First-principles data

## Ge₂MnTe₄ (space group C2/m)
MACE-MPA-0 (machine-learned potential) results
volume per atom: 27.6 Å³/atom

## Bi₂SeO₆ (space group Ccce)
MACE-MPA-0 (machine-learned potential) results
formation energy from the elements: -1.20 eV atom⁻¹

## InSbSeTe2 (space group C2/m), on the lattice of BiSbSeTe2
r2SCAN+D3(BJ) results
lowest zone-center optical phonon frequency (negative if imaginary): 36.26 cm⁻¹

## titanium arsenide (space group P4/nmm)
DFT (PBEsol) results
remark: without LO-TO splitting
highest-frequency Γ mode without LO–TO splitting: 282 cm⁻¹

## Ta₂Sn₂S₇Se (space group P3m1), -0.75% uniaxial strain along [11-20]
r2SCAN+SOC results
density of states within about 0.4 eV of the Fermi energy: 0.299 states/eV per atom

## InAl4PAs4 (space group R3m), +1% biaxial strain in the (0001) plane
DFT (PBEsol) results
E_strained − E_unstrained: 2.143 meV/atom
mean in-plane stress σ∥ (positive = tensile): 1.470 GPa

## ordered YSi₀.₇₅Ge₀.₂₅ (space group Cm)
r2SCAN+rVV10 results
density of states within about 0.2 eV of the Fermi energy: 0.460 states/eV per atom

## InAlPAs (space group R3m), at 2 GPa
hybrid DFT (HSE06) results
calculated bandgap energy: 2.08 eV

## ZrAuAl (space group P63/mmc), -1.5% uniaxial strain along [11-20]
hybrid DFT (HSE06) results
remark: without LO-TO splitting
highest-frequency Γ mode without LO–TO splitting: 347 cm⁻¹

## AuNO₂F₆ (space group P2/m), at 2 GPa
HSE06+D3(BJ) results
calculated bandgap energy: 4.27 eV

## Y₂HfC₃ (space group I4/mmm)
MACE-MPA-0 (machine-learned potential) results
c44: 74.71 GPa
ν (Hill average): 0.271
longitudinal sound speed in the polycrystalline material: 5.709 km s⁻¹
S-wave velocity of the polycrystalline material: 3.202 km s⁻¹
Debye temperature (elastic): 429.5 K

## FrCs₂I₂Br (space group Cm)
hybrid DFT (HSE06) results
calculated bandgap energy: 4.74 eV

## Mg₂Zn₂STe₃ (space group Pmm2)
DFT (r2SCAN) results
lowest zone-center optical phonon frequency (negative if imaginary): 49.08 cm⁻¹

## NbTiB₄ (space group P6/mmm)
r2SCAN+rVV10 results
volume per atom: 8.8 Å³/atom

## Ga2Al2Te5Se (space group Cm)
r2SCAN+D4+SOC results
remark: doubtful: it includes the strain energy of another functional's geometry
formation energy from the elements: -0.47 eV atom⁻¹

## HfFe₅ (space group F4̄3m)
OFR2 results
remark: doubtful: it includes the strain energy of another functional's geometry
formation energy from the elements: -0.14 eV atom⁻¹